crystal  symmetry  case  theory  remark  result
GaBP$_{2}$  Cm  -  WC  -  hole mass (harmonic mean over directions) 0.336 m_e
cubic rhenium trioxide  -  +1.5% uniaxial strain along [111], other dimensions held  MS-B86bl  -  density of states within about 0.2 eV of the Fermi level 0.229 states/eV per atom; mean Fermi velocity 8.471 10⁵ m/s; energy relative to the unstrained cell 2.915 meV/atom; uniaxial stress, positive in tension 5.087 GPa
BiSrBaBr  R$\bar{3}$m  -  rev-vdW-DF2  -  formation energy -1.53 eV/atom
ZnMg$_{4}$S$_{5}$  R3m  -  DFT-HSE06  -  calculated band gap 3.86 eV
GaIn$_{3}$SbAs$_{3}$  R3m  -  DFT-HSE06  -  calculated band gap 0.30 eV
Sn$_{4}$Al$_{2}$O$_{11}$  P$\bar{1}$  -  MN15  -  calculated band gap 5.10 eV
RbAcS2  P63/mmc  -  DFT-PBEsol  -  formation energy -1.90 eV/atom
LaPdAgGa2  I-4m2  -  DFT-PBEsol  -  bulk modulus 96 GPa
AgPdIn2Bi2  F222  -  DFT-r2SCAN  -  density 10.10 g/cm³; mean distance to the nearest neighbour 2.965 Å; lattice constant a 5.798 Å; lattice constant b 9.862 Å; lattice constant c 9.913 Å; mean distance from the Pd site to its 10 nearest neighbours 2.978 Å
RbCs$_{3}$Te$_{2}$  P$\bar{4}$m2  -  vdW-DF3-opt1  -  bulk modulus 12 GPa
Ag$_{2}$Ni$_{3}$La  Cmmm  -  MACE-MPA-0 (machine-learned potential)  -  formation energy -0.15 eV/atom
Ru2CuAl  Fm-3m  -  DFT-PBEsol  without LO-TO splitting  highest zone-center phonon frequency 339 cm-1